Simulation summary

With WC, we obtain for a sheet of MoO3 (+2% biaxial strain in its plane) a strain energy of 7.494 meV/atom and an average in-plane stress σ_2D (+ tensile, − compressive) of 3.103 N/m. Calculations on L12 AuCu3 [Pm-3m] (at 12 GPa) with PBEsol yield a calculated energy band gap of 0.0 eV. In the lab, AuCu3 (Pm-3m) at ambient pressure shows a band gap of 0 eV (a metal, no gap). Calculations on TaW6 [C2/m] (-2.4% isotropic strain within the (001) plane) with GFN1-xTB (tight binding) yield a strain energy of 32.23 meV/atom and an average in-plane stress (tensile positive) of -13.04 GPa. Calculations on MoNbTi2O8 [C2/m] (-3% isotropic strain within the (010) plane) with PBE yield a net magnetic moment μ of 0.2 μB per atom. Calculations on Pb2HfTiO6 [Imm2] with LAK yield an electron band mass of 1.07 m0. With SevenNet-l3i5 (machine-learned potential), we obtain for KScTi2O6 [Amm2] a V/N of 12 Å³ per atom. With AM05, we obtain for AgCuAl2 [P-6m2] a ΔH_f of -0.1 eV/atom. Calculations on BaAlGeH [P3m1] (-1.5% uniaxial strain parallel to [0001]) with LDA yield a calculated energy band gap of 0.6 eV. Calculations on MoSn2S3Se3 [Cm] with r2SCAN+rVV10 yield a calculated energy band gap of 0.2 eV. Calculations on CuAu-ordered Ga2PAs [P-4m2] with r2SCAN yield a V/N of 22 Å³ per atom. With PBEsol, we obtain for Ga4PAs3 [Amm2] a ΔH_f of -0.3 eV/atom. With WC, we obtain for scandia (Sc2O3) [R3m] a calculated energy band gap of 2.9 eV. Measurements on Sc2O3 (cubic, Ia-3) find a band gap of 6.0 eV. Calculations on Pb2TiVO6 [P4/mmm] with SevenNet-l3i5 (machine-learned potential) yield a V/N of 12 Å³ per atom. With PBE+D3(BJ), we obtain for calcium carbonate (CaCO3) [Pnma] (+2% isotropic strain within the (010) plane) a calculated energy band gap of 4.6 eV. Calculations on WMoS3Te [P3m1] with GW (G0W0@PBE) yield a calculated energy band gap of 1.0 eV. Calculations on NiCu [Pm-3m] with PET-OMat-S (machine-learned potential) yield a V/N of 11 Å³ per atom.